Formula; Symmetry; Case; Theory; Remark; Result
missing O atom near the interface of an Al2O3 film on Al0.25Ga0.75N(0001); -; 1.1 Å into the amorphous Al2O3 from interface 1, the Ga face, (0001), of Al0.25Ga0.75N against Al2O3, total charge +1, reaction: H in the O vacancy → the vacancy + H on a nearby anion; r²SCAN + transition-state theory with a kT/h prefactor; "one path at one site in one model; not checked against measurements"; "log10(k_f/s⁻¹) with zero-point energy correction at 125 °C -18.6; log10(k_f/s⁻¹) with zero-point energy correction at 400 °C -5.5"
vacancy-compensated Gd-doped Pca2₁ Hf0.25Zr0.75O2, Gd on 12.5% of cation sites and vacancies on 3.12% of O sites; -; stress-free, one quasi-random Zr21Hf7Gd4O62 cell; r2SCAN; "not checked against measurements; the polar phase is strongly distorted; a more distorted form of the stress-free polar phase is lower"; ε_∞ (mean) 4.82
single H2O molecule on a suspended graphene membrane with a nanopore left by one missing six-membered ring and 6 nitrogen atoms replacing the rim carbons; -; -; r²SCAN+rVV10; -; ZPE correction (permeation TS minus free-gas reference) 0.113 eV
gas-phase dissociative ionization e⁻ + InHEt2 → InEt2⁺ + H + 2 e⁻; -; -; PBE0-D3(BJ)//ωB97X-D3(BJ); not checked against measurements; thermochemical reaction threshold ΔE(0 K) 8.49 eV
In-Ga-Zn oxide (amorphous, 1:1:2 metal atomic ratio); -; "O atom (neighbours Ga at 1.86 Å (which has 4 O), Zn at 1.99 Å (4 O), In at 2.17 Å (4 O), Zn at 2.21 Å (5 O); 3.74 Å from the defect) at an O vacancy (charge 0; the missing O was bonded to 2 In and 2 Zn; nearest metals Zn at 1.7 Å, In at 1.8 Å, In at 2.5 Å, Zn at 2.6 Å and Zn at 3.5 Å)"; HSE06 on r²SCAN geometries; "such values missed their lab check; a learned potential made the glass"; "¹⁷O C_Q 3.96 MHz; η (EFG) 0.59"
β-Ga2O3; -; N interstitial defect, charge +1, spin 1, about Cs symmetry; r²SCAN on HSE06 geometries; -; "combined contribution of all gallium atoms to the net spin magnetisation 0.10 electrons; combined contribution of all nitrogen atoms to the net spin magnetisation 1.05 electrons; combined contribution of all oxygen atoms to the net spin magnetisation 0.85 electrons"
vacancy-compensated Sb-doped Pca2₁ ZrO2, Sb on 12.5% of cation sites and vacancies on 3.12% of O sites; -; stress-free, one quasi-random Zr28Sb4O62 cell, uniform polarization reversal through the tetragonal structure; PBEsol; "the same calculation in r2SCAN+rVV10 missed its lab check; probably an upper bound; real films switch at far lower fields"; "ideal coercive field from the steepest point of the switching energy profile, forward 10.8 MV/cm; E_c,int from the path's maximum slope, backward direction 4.4 MV/cm"
ligand-exchange equilibrium [TiF(OH)3(H2O)2] + HF ⇌ [TiF2(OH)2(H2O)2] + H2O in water; -; -; PBE0-D3(BJ)/SMD//B3LYP-D4 with no outer waters; not checked against measurements, and ωB97M-V/SMD's mean absolute error on binding constants is 8.1 log units; log K_eq at 25 °C 10.2
gallium zinc oxide (amorphous, 1 Ga per 2 Zn); -; "Zn atom (neighbours O at 1.88, 1.89 and 1.93 Å; nearest metal Ga at 2.91 Å; 2.44 Å from the defect) at interstitial H (charge +1; as a hydroxyl; nearest metals Ga at 2.4 Å, Zn at 2.4 Å, Zn at 2.4 Å, Zn at 2.7 Å and Zn at 2.9 Å)"; r²SCAN ΔSCF; "not checked against measurements; a learned potential made the glass; includes a lasting rearrangement of the glass; without the cell's charged background, about 0.2 eV higher per unit of positive charge"; core-electron binding energy shift ΔCEBE of Zn 2p from the Zn mean in the defect-free film 1.06 eV
elementary step cyclo[C(CH2CH3)(O)CHCHCHCH]* → (EtCp)* + O* over Ru(10-15); -; -; harmonic transition-state theory on r²SCAN+rVV10//rev-vdW-DF2; the same calculation in rev-vdW-DF2 missed its lab check on barriers; "log₁₀ of the forward rate constant k_f (s⁻¹) at 200 °C 11.1; log₁₀ of the forward rate constant k_f (s⁻¹) at 300 °C 11.4; log₁₀ of the forward rate constant k_f (s⁻¹) at 400 °C 11.7; log10 of the reverse reaction rate per site in s⁻¹ at unit coverages and 300 °C -2.4"
amorphous Al2O3 with 7.2 OH/nm²; -; reaction WCl5 → WCl4* + Cl*, 1.11 nm² cell; r²SCAN+rVV10; "this method missed its lab check on barriers; a higher saddle may lie on the way; an unconfirmed saddle; one patch of a glass that a learned potential made; other bonds change too; the slab has a lower form"; E_TS relative to the separated reactants -1.81 eV
2H-WS2; P63/mmc; interstitial H, 2H polytype, at the measured lattice, charge -1, atom: S with 1 H at 1.47 Å and 3 W at 2.42 to 2.71 Å, 1.5 Å from the defect; HSE06 ΔSCF on r²SCAN geometries; such values missed their lab check, which had only other elements; S 2p BE shift vs. pristine crystal -0.15 eV
rutile TiO2 with 1 Ti replaced by Zn and 1 oxygen vacancy in a supercell of 16 formula units; -; lowest arrangement found, stress-free, space group Cm, the ideal rutile cell's axes a ≤ b; PBEsol on r²SCAN+rVV10 geometries; not checked against measurements; "⟨Z*_aa⟩ of O -2.92 e; average Born dynamical charge of O along b -2.92 e; average Born effective charge of O along the c axis -3.56 e"
bare Ag(111); -; ordered monolayer of the thiol C12H10S (R-SH → RS* + ½ H2, R = biphenyl-4-yl), 3.97 molecules per nm², 2 per cell; rev-vdW-DF2; "this kind of calculation missed its lab check; without the metal adatoms that real thiolates bind; such tilts were far too large"; mean chain tilt from the substrate normal 36 °
monoclinic HfO2; #14; Sr-for-Hf substitution, net spin 0 μB at charge 0 and 1 μB at charge -1, in a metastable form at charge 0; HSE06 + one-dimensional multiphonon theory; "one charge is never the lowest (negative U); the host also self-traps holes; from an extrapolated curve; other routes probably dominate; such values missed their lab check badly, and real capture can be far faster"; "hole capture cross section by direct multiphonon emission at room temperature for the defect in charge state -1 4e-20 cm²; hole capture cross section by direct multiphonon emission at 150 K for the defect in charge state -1 6e-23 cm²; hole capture cross section by direct multiphonon emission at 450 K for the defect in charge state -1 7e-19 cm²; C_p (300 K, direct multiphonon capture, defect charge q = -1 before capture) 2.6e-13 cm³/s; local Arrhenius activation energy of the cross-section for capturing a hole at charge -1, near 300 K 0.21 eV"
In-Ga-Zn oxide (amorphous, 4:1:1 metal atomic ratio); -; O atom (bonded to 2 In and 2 Zn at 1.94 to 2.19 Å), defect-free, quenched sample 2; r2SCAN; "such values missed their lab check; a learned potential made the glass"; "¹⁷O C_Q -3.15 MHz; η (EFG) 0.37"
amorphous phase of SiO2; -; one He atom, at one cell's lowest site, centred 3.03 Å from the nearest atom of the undisturbed glass, closest contact He to O 3.04 Å; rev-vdW-DF2 on r²SCAN+rVV10 geometries; "not checked against measurements; a learned potential made the glass"; solution energy (relative to the free gas, negative if bound) -0.05 eV
indium gallium oxide (amorphous, 1 In per 1 Ga); -; "O atom (bonded to 3 In and 1 Ga; 3.43 Å from the defect) at an O vacancy (charge +2; the missing O was bonded to 1 In and 2 Ga; nearest metals Ga at 1.9 Å, In at 2.5 Å, Ga at 2.7 Å, In at 3.4 Å and Ga at 3.5 Å)"; LAK on r²SCAN geometries; "such values missed their lab check; a learned potential made the glass; includes a lasting rearrangement of the glass"; ¹⁷O C_Q 2.88 MHz
polar orthorhombic (Pca21) ZrO2 with Dy on 6.25% of the cation sites and compensating vacancies on 1.56% of the O sites; -; stress-free, one quasi-random Zr30Dy2O63 cell, lowest unconstrained path found for polarization reversal in 32 formula units; r2SCAN; not checked against measurements; polarization switching barrier 28.3 meV per formula unit
water molecule taken up intact or as two OH groups by an amorphous oxide of indium, gallium and zinc in the atomic ratio 5:1:3; -; at a site beside a void where it rests at charge 0 as two hydroxyls, with O bonded to Zn at 2.06 Å, In at 2.23 Å, In at 2.24 Å, and O bonded to Zn at 2.08 Å, In at 2.15 Å, In at 2.51 Å; DD-PBE0; "a learned potential made the glass; not checked against measurements, and a related check on crystals missed; one site in one model"; energy of two hydroxyls relative to the intact molecule -0.31 eV
decomposition of adsorbed CH3C(O)CC(CH3)O to adsorbed CH3C(C)O and adsorbed CH3CO on the Ir(111) surface; -; -; optB88-vdW//rev-vdW-DF2; the same calculation in rev-vdW-DF2 missed its lab check; energy barrier for the surface reaction from the adsorbed initial state 0.83 eV
low-density amorphous InGaZnO4 (5.53 g/cm³); -; "Ga atom (with a share of the trapped electrons; neighbours O at 1.88, 1.92 and 1.95 Å; nearest metal Zn at 2.44 Å; 4.25 Å from the defect) at an O vacancy holding one H (charge -1; as H on metal; the missing O was bonded to 2 In and 1 Zn; nearest metals In at 2.0 Å, In at 2.1 Å, Zn at 2.7 Å, Zn at 3.5 Å and In at 3.6 Å)"; LAK ΔSCF on r²SCAN geometries; "not checked against measurements; a learned potential made the glass; it may ionize in a larger cell; metals trap two of the electrons, and in HSE06 such forms are almost never as stable as charge +1; without the cell's charged background, about 0.2 eV higher per unit of positive charge"; core-electron binding energy shift ΔCEBE of Ga 2p from the Ga mean in the defect-free film -0.96 eV
the reactant complex of the gas-phase reaction Hf(CH3O)(MeCp)2(CH3) + SiH3NHSiH3 → Hf(N(SiH3)2)(MeCp)2(CH3) + CH3OH; -; "singlet; second reactant: a molecular model of an imide bridge; surface modeled: silicon nitride"; ωB97X-D3(BJ); -; "H–O distance (bond formed in the reaction) 1.94 angstrom; H-O Mayer bond order (bond formed by the reaction) 0.04"
Si3Ge (P-4m2) with P on 4.17% of the Si sites (1.5×10²¹ cm⁻³); -; ordered alloy, periodic array of neutral dopants, site beside 4 Si, at the undoped r2SCAN lattice, site symmetry -42m, no spin-orbit coupling; TASK on r²SCAN geometries; "the same calculation in HSE06 missed its lab check; another form is close in energy, and other methods may prefer it"; theoretical energy gap change due to doping, between the band edges of host character 0.034 eV
zinc-blende GeSi; F-43m; Ta on Si's site; HSE06; -; "most positive thermodynamically stable charge state 1 e; lowest stable defect charge state -1 e"
Zn-Ge co-doped wurtzite AlN with 12.5% Zn and 12.5% Ge on the cation sites; -; stress-free, one quasi-random Al36Zn6Ge6N48 cell; LDA; -; "ε_11^S (static, ⊥ c) 8.83; ε_33^S (static) 10.15"
reaction of Ge(OH)3-OH with HF in water that breaks the Ge-O bond; -; 3 further explicit waters, etchant at 1 mol/L, associative path; ωB97M-V/C-PCM//B3LYP-D4; "this method missed its lab check; in ωB97M-V/SMD it lies below a neighboring minimum, so is no barrier from that side"; relative free energy of the second transition structure (H transfer) at 25 °C, with the sum of the isolated reactants set to zero 7.2 kJ/mol
In-Ga-Zn oxide (amorphous, 1:3:2 metal atomic ratio); -; "Ga atom (bonded to 4 O; 3.63 Å from the defect) at interstitial H (charge -1; as a hydroxyl; nearest metals Zn at 2.4 Å, Zn at 2.5 Å, Ga at 2.5 Å, Zn at 2.8 Å and In at 3.1 Å)"; r2SCAN; "such values missed their lab check; a learned potential made the glass; metals trap two of the electrons, and in HSE06 such forms are almost never as stable as charge +1; includes a lasting rearrangement of the glass"; "⁷¹Ga QCC (C_Q) -21.4 MHz; η (EFG) 0.49"
an antiparallel bilayer of SnS2 in AbC AcB stacking; -; under a vertical pressure of 4 GPa, sites lettered from the bottom, anions in capitals; r²SCAN+rVV10; not checked against measurements; "VBM energy at 0.41 of the way from Γ to K, with the vacuum level above the slab set to zero -6.908 eV; layer 1 character of the valence-band maximum (bottom layer = 1) 50 %; layer 2 character of the valence-band maximum (bottom layer = 1) 50 %; vacuum-aligned CBM at M (top-side vacuum reference) -5.222 eV; fraction of the CBM state localized on layer 1 from the bottom 29 %; fraction of the CBM state localized on layer 2 from the bottom 71 %"
Si(111), with one Cl on each top Si atom; -; etch step (*Si)3SiCl + HF(g) → (*Si)2SiClF + *SiH (HF breaking the Si-Si back bond), 1.15 nm² cell; r²SCAN+rVV10; -; ZPE correction to the adsorption energy before reaction 0.03 eV
4H-SiC (P63mc) with Sb on 1.56% of the C sites (7.6×10²⁰ cm⁻³); -; periodic array of neutral dopants, site beside 4 Si (hexagonal), at the undoped r2SCAN lattice, site symmetry 3m, no spin-orbit coupling; LAK on r²SCAN geometries; "not checked against measurements; another form is close in energy, and other methods may prefer it"; "zone-folding-corrected Fermi velocity ratio v_F(doped)/v_F(undoped band) 0.96; fraction of spectral weight remaining in the unfolded band at the Fermi surface (FS) 93 %; relative Sb weight in the band's Fermi-surface states 3.3 %; fraction of the band on the replaced host atom prior to doping, at the Fermi surface 0.3 %"
aqueous cleavage of the Si-P bond of SiH2(OH)-PH2 (a cluster model of phosphorus-doped silicon) by F⁻; -; 3 further explicit waters, etchant at 1 mol/L, associative path; ωB97M-V/SMD//B3LYP-D4; this method missed its lab check; ΔG of the product complex vs. separated reactants (25 °C) -41.9 kJ/mol